First-principles data

Q: What does scalar-relativistic MP2 give for the Al–Y pair (neutral atoms, isolated) (for the lowest-energy unrestricted determinant found) (remark: less sure, as one determinant describes the pair poorly; unlike r2SCAN's)?
A: The number of spin-up minus spin-down electrons with the atoms 2.4 Å apart is 4.

Q: What does r2SCAN give for an ordered alloy with Sn on 1 of 2 Ge sites in Ge in Fd-3m (neutral GeSn cell of symmetry F-43m, in shear on (111) along [11-2], other stresses relaxed) (remark: not checked against measurements; earlier instabilities weren't tested)?
A: The theoretical shear strength at the first true-stress peak is 3.98 GPa, the engineering shear strain at peak shear stress is 24.5 % and the solute-induced relative change in the ideal shear strength (ISS) of the host is -35.8 %.

Task: estimate the HSE06 on r2SCAN geometries result for an O atom (neighbours Zn at 1.90 Å (which has 4 O), Zn at 2.03 Å (4 O), Zn at 2.05 Å (4 O), In at 2.23 Å (6 O); 2.38 Å from the defect) at interstitial H (charge 0; as H on metal; nearest metals Zn at 1.9 Å, Zn at 2.8 Å, Zn at 3.0 Å, In at 3.0 Å and In at 3.1 Å) in amorphous In-Zn-O with In:Zn = 5:1 (remark: a learned potential made the glass; this form is never the stable one in HSE06).
Answer: s-like net spin within the atom's PAW radius 0.006 electrons and atomic p spin population (PAW sphere) 0.078 electrons

Q: What does r2SCAN give for an O atom (bonded to 3 In and 1 Zn; 3.19 Å from the defect) at interstitial H (charge -1; as H on metal; nearest metals In at 1.8 Å, In at 2.3 Å, Ga at 3.2 Å, Zn at 3.5 Å and Ga at 3.5 Å) in a-InGaZnO4 (low density, 5.53 g/cc) (remark: such values missed their lab check; a learned potential made the glass; usually not the lowest form at this charge)?
A: The ¹⁷O quadrupolar coupling constant C_Q is -1.84 MHz and the asymmetry ηQ of the quadrupole coupling tensor is 0.69.

Task: estimate the harmonic transition-state theory on optB88-vdW//rev-vdW-DF2 result for the reaction Ru(C6H6)(chd)* → Ru(cyclo[CCHCHCHCHCH])(chd)* + H* on Ru(0001) precovered with 1.3 C6H6 per nm² (1.59 nm² cell, chd: 1,3-cyclohexadiene) (remark: the same calculation in rev-vdW-DF2 missed its lab check on clean surfaces' barriers; the barrier may be too high, as the path starts above the reactants' lowest state).
Answer: log10 of the forward rate coefficient in s⁻¹ at 200 °C 7.4, log10 of the forward rate coefficient in s⁻¹ at 300 °C 8.3, log10 of the forward rate coefficient in s⁻¹ at 400 °C 9.0 and log10 of the site-normalized backward rate constant in s⁻¹ at unit coverages, 300 °C -12.0

Task: estimate the r2SCAN + Boltzmann transport with a constant relaxation time result for Pd2Zn in No. 62 (r2SCAN-relaxed structure, b < a < c) (remark: this method missed its lab check on Hall coefficients for a constant mean free path).
Answer: normal Hall coefficient at 295 K (low field along a, negative for n-type conduction) -3.26 ×10⁻¹⁰ m³/C, ordinary Hall coefficient R0 at 295 K in a weak field parallel to b (negative for electron-like carriers) -1.73 ×10⁻¹⁰ m³/C, ordinary Hall coefficient R0 in the low-field limit (T = 295 K, H ∥ c, negative for electrons) 0.386 ×10⁻¹⁰ m³/C and orientationally averaged weak-field ordinary Hall coefficient at 295 K -1.53 ×10⁻¹⁰ m³/C

Task: estimate the RPBE//r2SCAN+rVV10 result for the reaction SiH2Cl2(g) → SiH2Cl* + Cl* (dissociative adsorption; SiH2Cl goes to the Sn atom and Cl to the Si atom) at the two atoms of one dimer (bare Si and bare Sn) on otherwise H-terminated Si(001)-(2×1) (slab model with a 2.36 nm² lateral cell) (remark: r2SCAN+rVV10 missed its lab check on barriers; a barrierless path may exist).
Answer: transition-state energy relative to the adsorbed state 0.44 eV, ETS relative to separated reactants 0.55 eV, reverse reaction barrier 1.62 eV and overall kinetic barrier (largest cumulative energy climb between any state and a later one) 0.55 eV

Q: What does r2SCAN+rVV10//rev-vdW-DF2 give for CH3NCH2 adsorbed on Si-terminated PtSi(011) (axes b < a < c) (remark: the same calculation in rev-vdW-DF2 missed its lab check)?
A: The adsorbate binding energy (negative = attractive) is -2.29 eV and the formation energy taking CH4(g), NH3(g) and H2(g) as reference states is 1.20 eV.

Task: estimate the BEEF-vdW on rescaled rev-vdW-DF2 geometries result for B_Zr in ZrSi2(021) (Si-terminated, site depth 1.1 Å) (axes c < a < b, B relaxes off the site) (remark: the same calculation in rev-vdW-DF2 missed its lab check on pure metals; metastable, as a structure with a displaced host atom lies over 1 eV lower).
Answer: B-on-Zr defect formation energy E_f (chemical potentials: gas-phase BH3 − 3/2 H2 for B, elemental solid for Zr) 3.59 eV

Q: What does transition-state theory with Eckart tunneling on ωB97M-V//ωB97X-D3(BJ) give for the gas-phase reaction Ti(N(CH3)2)4 + C6H5OH → Ti(OC6H5)(N(CH3)2)3 + HN(CH3)2 (second reactant: a molecular model of a phenolic hydroxyl; surface modeled: an oxidised carbon mask, or a resist) (remark: not checked against measurements; overstated, as the saddle lies below the reactants)?
A: The log₁₀ of the rate coefficient in cm³ molecule⁻¹ s⁻¹ at 100 °C in the high-pressure limit is -13.9, the log₁₀ of the rate coefficient in cm³ molecule⁻¹ s⁻¹ at 200 °C in the high-pressure limit is -14.4, the log₁₀ of the rate coefficient in cm³ molecule⁻¹ s⁻¹ at 300 °C in the high-pressure limit is -14.7 and the log₁₀ of the rate coefficient in cm³ molecule⁻¹ s⁻¹ at 400 °C in the high-pressure limit is -14.9.

Task: estimate the HSE06 on r2SCAN geometries result for an O atom (bonded to 4 Zn; 3.73 Å from the defect) at interstitial H (charge -1; as H on metal; nearest metals Zn at 1.6 Å, Zn at 2.7 Å, Zn at 2.8 Å, Zn at 3.0 Å and Zn at 3.2 Å) in amorphous Ga-Zn-O with Ga:Zn = 1:5 (remark: such values missed their lab check; a learned potential made the glass; usually not the lowest form at this charge; includes a lasting rearrangement of the glass).
Answer: ¹⁷O quadrupolar coupling constant C_Q 0.89 MHz

Task: estimate the PBEsol ΔSCF on r2SCAN+rVV10 geometries result for an N atom (bonded to 2 H and C, and to Rh of the surface) of intact adsorbed MeNH2 on bare Rh(111) surface (at a coverage of 1.01/nm²) (remark: not checked against measurements).
Answer: core-level N 1s binding-energy shift (relative to N bonded to 2 H and C in gaseous MeNH2, after adding the adsorbate-free surface's work function) 0.00 eV

Task: estimate the binary-encounter-Bethe (BEB) theory on Hartree-Fock orbitals with an ωB97M-V threshold result for gaseous Se(OEt) (name: ethoxoselenium) (remark: not checked against measurements).
Answer: total cross section for ionization by electron impact at 70 eV 10.5 Å², total cross section for ionization by electron impact at 100 eV 10.2 Å², total cross section for ionization by electron impact at 200 eV 8.10 Å², total cross section for ionization by electron impact at 500 eV 4.75 Å² and total cross section for ionization by electron impact at 1000 eV 2.88 Å²

Task: estimate the harmonic transition-state theory on optB88-vdW//rev-vdW-DF2 result for the reaction CoH(PF3)2* → Co(PF3)2* + H* on Co(0001) (remark: the same calculation in rev-vdW-DF2 missed its lab check on barriers).
Answer: log10 of the forward rate coefficient in s⁻¹ at 200 °C 9.3, log10 of the forward rate coefficient in s⁻¹ at 300 °C 10.0 and log10 of the forward rate coefficient in s⁻¹ at 400 °C 10.5

Task: estimate the PBEsol on r2SCAN+rVV10 geometries result for anatase-phase TiO2 in which tin replaces 1 of the titanium atoms in 8 formula units ((101) film at -2% biaxial strain, space group Cm, the ideal anatase cell's axes) (remark: this method missed its lab check).
Answer: ε∞ along a 6.21, ε∞ (E ∥ b) 6.50 and high-frequency dielectric constant along c 5.87

Task: estimate the HISS result for the point defect Ag_i in α-quartz silica in No. 154 (total magnetic moment 0 μB for q = +1 and 1 μB for q = 0) (remark: one charge is never the lowest (negative U); one vibration describes it poorly; such barriers missed their lab check, and real ones can be far lower).
Answer: Marcus barrier for conduction-band electron capture by the +1 charge state 0.00 eV

Task: estimate the B2GP-PLYP-D3(BJ)//ωB97X-D3(BJ) result for the gas-phase reaction e + NiCl → Ni⁺ + Cl + 2e (remark: not checked against measurements; the double hybrid and the other functionals disagree; spin-contaminated; an electronic state is unsure).
Answer: thermochemical threshold at 0 K 10.47 eV

Q: What does LAK on r2SCAN geometries give for aluminum-doped R3m InGaZnO4 with a dopant concentration of 1.4×10²¹ cm⁻³ (11.1% of the zinc sites) (Ga/Zn layer-ordered crystal, periodic neutral dopants, pristine r2SCAN cell, no SOC) (remark: the same calculation in HSE06 missed its lab check)?
A: The rigid-band blue shift of the absorption edge of the undoped host at the same electron density is 1.323 eV, the optical effective mass of the undoped host in the rigid-band approximation at the same electron concentration is 0.466 m_e and the ħω_p (unscreened, undoped host in the RBA, equal electron density) is 2.01 eV.

Task: estimate the LDA + Kubo-Greenwood on PBEsol geometries result for randomly placed Si atoms on Ni sites in NiSi in Pnma (12.0 per 100 lattice sites, or 24% of the Ni sites, atoms at rest, averaged over directions) (remark: not checked against measurements; many defects may have changed form on relaxing; a cell changed shape, which a film might not allow).
Answer: residual resistivity ρ0 81.4 μΩ cm and residual electrical resistivity normalized by defect concentration 6.8 μΩ cm per % of sites

Task: estimate the LAK on r2SCAN geometries result for an In atom (neighbours O at 2.15, 2.16, 2.20, 2.25, 2.25 and 2.27 Å; nearest metal Zn at 3.02 Å; 3.97 Å from the defect) at interstitial H (charge 0; as H on metal; nearest metals Zn at 1.6 Å, Zn at 1.9 Å, In at 2.4 Å, Zn at 3.1 Å and Zn at 3.2 Å) in amorphous In-Zn-O with In:Zn = 1:1 (remark: a learned potential made the glass; the structure isn't a minimum in HSE06; the isotropic part lacks core polarization; this form is never the stable one in HSE06).
Answer: ¹¹⁵In isotropic hyperfine coupling constant -38.2 MHz, principal value of A(¹¹⁵In) with the smallest magnitude -37.1 MHz, principal value of A(¹¹⁵In) with the second-largest magnitude -38.3 MHz and strongest principal hyperfine coupling to the indium-115 nucleus -39.2 MHz

Task: estimate the HSE06 on r2SCAN+rVV10 geometries result for Hf0.5Zr0.5O2:Al,Si (P21/c monoclinic), Al on 6.25% and Si on 3.12% of cation sites, compensating vacancies on 1.56% of O sites (zero pressure, one Zr15Hf14Al2SiO63 SQS) (remark: not checked against measurements).
Answer: calculated bandgap energy (counting any defect levels) 5.4 eV

Q: What does rev-vdW-DF2 give for CH3C(CH2)NC(CH3)N(ads) on Cu(111)?
A: The nearest surface Cu distance from adsorbate N is 1.94 angstrom, the length of the longest C-C bond within the adsorbed species is 1.50 angstrom and the length of the longest C-N bond within the adsorbed species is 1.41 angstrom.

Q: What does RPBE//rev-vdW-DF2 give for NO adsorbed on Mo(321) (slab area 1.11 × 10⁻¹⁴ cm² per cell) (remark: the surface itself rearranges)?
A: The E_ads per adsorbate at 11.7 nm⁻² (average, negative = bound) is -2.42 eV.

Q: What does PBEsol give for Si lattice diffusion in face-centred cubic Al (remark: the same calculation in r2SCAN missed its lab check)?
A: The migration energy of the Si–vacancy pair on Al sites is 0.57 eV.

Task: estimate the RPBE//rev-vdW-DF2 result for the surface reaction CH3CHCH* → CH3CCH* + H* on the Si-terminated MnP-type RhSi(011) surface (axes b < a < c).
Answer: forward activation barrier from the adsorbed reactant 1.35 eV

Task: estimate the PBE0-D3(BJ)//ωB97X-D3(BJ) result for the gas-phase ion-pair formation e⁻ + Ti(SiMe3)Cl3 → TiCl3⁻ + SiMe3⁺ + e⁻ (remark: not checked against measurements).
Answer: thermochemical threshold at 0 K 6.03 eV

Task: estimate the r2SCAN result for ZrCo2Si2 in No. 139 (structure optimized with r2SCAN).
Answer: ρ₀λ product along a (constant mean free path approximation) 16.8 ×10⁻¹⁶ Ω m², (ρ₀λ)_c, constant mean free path 8.70 ×10⁻¹⁶ Ω m² and ρλ product (constant mean free path, from the direction-averaged conductivity) 12.8 ×10⁻¹⁶ Ω m²

Q: What does HSE06 (partly with r2SCAN force constants) + T-matrix and Boltzmann transport give for Na on Al's site in zinc-blende AlP in F-43m (charge -2, no free-carrier scattering) (remark: the same calculation in r2SCAN missed its lab check on dopants that give free carriers; the defect's scattering is probably a little low)?
A: The lattice thermal conductivity κL (300 K, 1e17 defects/cm³) is 105 W/m·K, the lattice component of the thermal conductivity at 300 K with 1 × 10¹⁸ defects per cm³ is 102 W/m·K, the κL at 300 K with 1 × 10¹⁹ defects/cm³ is 85.1 W/m·K, the phonon thermal conductivity at 300 K and a defect density of 1 × 10²⁰ cm⁻³ is 45.6 W/m·K and the lattice thermal conductivity at 300 K for a defect concentration of 1 × 10²¹ cm⁻³ is 16.4 W/m·K.

Q: What does rev-vdW-DF2 give for the reaction CH3C(C)NCHC* + O* → CH2C(C)NCHC* + OH* on Ni(111) (remark: this method missed its lab check)?
A: The activation energy Ea (reference: reactants adsorbed separately) is 1.22 eV.

Task: estimate the rev-vdW-DF2 result for the dissociation of adsorbed CH3O into adsorbed HCHO and H on Ir(111) (remark: not checked against measurements).
Answer: reaction energy at infinite separation of the adsorbed species -0.37 eV

Task: estimate the r2SCAN+rVV10 result for one Bi atom on a free-standing pristine TiS2 monolayer with the octahedral 1T structure (where the adatom comes to rest) (remark: the spin state depends on the k-mesh).
Answer: Hirshfeld moment on Bi 0.03 μB and spin moment of the whole cell (N↑ − N↓) 2.03 μB

Q: What does HSE06-D3(BJ)//r2SCAN+rVV10 give for the reaction PH3(g) → PH2* + H* (dissociative adsorption; PH2 goes to the Si atom and H to the P atom) at the two atoms of one dimer (bare Si and bare P) on clean Si(001)-(2×1) (slab model with a 2.36 nm² lateral cell) (remark: not checked against measurements; its electronic state is in doubt)?
A: The reaction energy relative to the separated reactants is -1.57 eV.